According to harmonic transition-state theory on r2SCAN+rVV10//rev-vdW-DF2, SiBr$_{3}$CH$_{3}$_ads → SiBr$_{2}$CH$_{3}$_ads + Br_ads on silicon-terminated tetragonal WSi$_{2}$(112) (remark: the same calculation in rev-vdW-DF2 missed its lab check on barriers) has a lg(k$_{fwd}$/s⁻¹) at 200 °C of 6.3, a lg(k$_{fwd}$/s⁻¹) at 300 °C of 7.4, a lg(k$_{fwd}$/s⁻¹) at 400 °C of 8.2, a log10 of the backward rate constant in site⁻¹ s⁻¹ at 300 °C and unit coverages of -7.2 and a log10 of the probability of reaction per surface impingement from the gas at 300 °C of -5.1. According to HSE06, Ge_ads on free-standing monolayer puckered GeS (remark: such sites, shapes and spins missed their lab check) has a spin magnetic moment per supercell, charge state +2 of 0.0 μB, a spin magnetic moment per supercell, charge state +1 of 1 μB, a spin magnetic moment per supercell, charge state 0 of 0.0 μB, a spin magnetic moment per supercell, charge state -1 of 1 μB and a spin magnetic moment per supercell, charge state -2 of 0.0 μB. At the ωB97M-V//ωB97X-D3(BJ) level, the gas-phase dissociation PdCl2(PMe3) → PdCl(PMe3) + Cl (remark: not checked against measurements) shows a ΔE$_{diss}$(0 K) of 3.19 eV. According to PBEsol, Cl migration by the vacancy mechanism in HfSiO4 (I41/amd) (path: the lowest for long-range travel, on O's site, paired with a vacancy of O, charge +3) (remark: a rival form or path lies close; not checked against measurements) has a volume of migration, defined as +∂E$_{m}$/∂p of 2.6 Å3, a slope of migration energy vs. tensile biaxial strain in the (001) plane of -13 meV/%, a smallest signed change in migration barrier per unit tensile strain over all orientations, uniaxial stress along [100] of -140 meV/% and a maximum strain derivative of the migration barrier over orientations, uniaxial stress along [100] (tensile strain positive) of 128 meV/%. According to LDA on r2SCAN geometries, shear displacement by [010] across the (001) plane in orthorhombic PdGe (Pnma, no. 62) (between atomic planes 0.98 Å apart, axes b < a < c) (remark: not checked against measurements) has an unstable stacking fault energy γ$_{usf}$ with in-plane relaxation also allowed of 1018 mJ/m². According to PBEsol on rescaled r2SCAN geometries, a free-standing 1.81 nm thick (110) film of MoSi2 (I4/mmm) (8 atomic layers, with 5.6 O atoms/nm² adsorbed in an ordered layer on the top face, 300 K, current along [1-10]) (remark: not checked against measurements) has a width-normalized ballistic conductance of 6.20 G₀/nm, a ballistic conductance per unit cross-sectional area of 0.266 ×10¹⁵ S/m², an area-normalized ballistic conductance relative to bulk of 2.19, a conductivity ratio σ/σ$_{bulk}$ assuming equal, constant relaxation times of 1.22 and a ballistic conductance normalized to the clean-film value in the same crystallographic direction of 0.811. According to r2SCAN with HSE06 band edges + a hydrogenic model with r2SCAN's band mass, Ga-site Zn in CuAu-I Ga$_{0.5}$Al$_{0.5}$As (an ordered alloy, in the growth that favours it most, with chemical potentials relative to the elements of -0.22 eV for Zn and -0.68 eV for Ga) (remark: not checked against measurements) has a charge-state 0 formation energy (E$_{F}$ at the VB maximum) of 0.77 eV. According to DD-PBE0, one F atom replacing one O atom in amorphous In-Ga-Zn oxide (In:Ga:Zn atomic ratio 4:1:1) (at an O site originally bonded to In at 2.12 Å, In at 2.15 Å, In at 2.17 Å, In at 2.20 Å) (remark: a learned potential made the glass; not checked against measurements; one site in one model) has a ΔE$_{rxn}$ of O vacancy filling (½F$_{2}$ reference, charge 0 → +1, E$_{F}$ = E$_{C}$, negative when favored) of -4.32 eV and a ΔE$_{rxn}$ of O vacancy filling (½F$_{2}$ reference, charge +2 → +1, E$_{F}$ = E$_{C}$, negative when favored) of -3.64 eV.